Computed values

Task: estimate the HISS result for a V_O–NH complex near the a-Al2O3/β-Ga2O3(-201) interface (distance into β-Ga2O3 from interface 1: 1.1 Å) (remark: one site in one model; the passivant doesn't stay bonded at the defect; includes a wider rearrangement of the stack; the same calculation in HSE06 missed its lab check).
Answer: (+2/0) defect level above EV of β-Ga2O3 2.31 eV